First-principles data

[PBEsol on HSE06 bands+SOC] LiScIrSb (F-43m, No. 216): electron mobility at 300 K (mean over directions) = 25.43 cm²/(V s), hole mobility at 300 K (mean over directions) = 116.5 cm²/(V s)
[PBEsol on HSE06 bands+SOC] ordered Ge₀.₁₂₅Si₀.₈₇₅ (I-42m, No. 121) (remark: doubtful): electron mobility at 300 K (mean over directions) = 850.2 cm²/(V s), electron mobility at 300 K (in the basal plane) = 653.6 cm²/(V s), electron mobility at 300 K (along c) = 1244 cm²/(V s), electron mobility at 300 K (in the strained plane, on average) = 653.6 cm²/(V s), electron mobility at 300 K (normal to the strained plane) = 1244 cm²/(V s), hole mobility at 300 K (mean over directions) = 758.1 cm²/(V s)